Calculated properties

crystal & space group & case & method & result \\
\hline
iridium monosilicide (IrSi) & Pnma & interstitial nitrogen diffusion, highest saddle point for 3D diffusion, N coordinated by 1 Si and 1 Ir, host Si displaced from lattice sites & r2SCAN & minimum N-Si distance 1.65 Å; minimum N-Ir distance 1.90 Å; distance from N to the nearest ideal Si lattice site (vacant) 0.81 Å; site-to-site distance d for the N jump 1.60 Å \\
nickel monosilicide (NiSi) & Pnma & nitrogen trapped by the silicon vacancy, N coordinated by 2 Si and 2 Ni, one Ni displaced from its lattice site onto the Si sublattice & r2SCAN & minimum N-Si distance 1.75 Å; minimum N-Ni distance 1.88 Å; distance from N to the nearest ideal Ni lattice site (vacant) 1.05 Å \\